## initially bare Mo(100), then modified (added N: 2.5 per nm²), recoil ejection of N from the surface, kick along the outward normal to the N atom, which has 5 N-Mo bonds to the surface and is outermost, 0.79 nm² cell at 0 K, one trajectory after a recoil of 7.974 eV
r2SCAN molecular dynamics results
greatest force pulling the N back: 4.95 eV/Å
rise of the N at the greatest force: 1.15 Å
angle of its flight from the normal (as the N comes clear): 0 degrees
kinetic energy of its lateral motion (as the N comes clear): 0.00 eV
kinetic energy of the slab (as the N comes clear): 0.21 eV
largest displacement in the slab (as the N comes clear): 0.20 Å

## pristine Cu(111) after an uptake of 1.5 N atoms nm⁻², recoil ejection of N from the surface, kick along the outward normal to the N atom, which has 3 N-Cu bonds to the surface and is outermost, 0.66 nm² cell at 0 K, one trajectory after a recoil of 3.786 eV
r2SCAN molecular dynamics results
greatest force pulling the N back: 3.85 eV/Å
rise of the N at the greatest force: 0.44 Å
angle of its flight from the normal (as the N comes clear): 3 degrees
kinetic energy of its lateral motion (as the N comes clear): 0.00 eV
kinetic energy of the slab (as the N comes clear): 0.08 eV
largest displacement in the slab (as the N comes clear): 0.19 Å